tetragonal Na₂Mg₅InSn₂ (#139) by r2SCAN => calculated energy band gap 0.00 eV